First-principles data

MgTiNi (No. 129)
functional: r2SCAN
NN Ti–Ni separation: 2.52 Å
NN Mg–Ni separation: 2.72 Å